DFT results

* adsorbed Sn6 cluster on an α-cristobalite SiO2(101) slab with areal densities of 2.4 nm⁻² for OSi(CH3)3 and 2.4 nm⁻² for OH, lowest form found, unreacted with the surface: rev-vdW-DF2 (remark: the same calculation in r2SCAN+rVV10 missed its lab check; may include a change of the surface itself) fragmentation energy into adsorbed clusters of 3 and 3 atoms 4.24 eV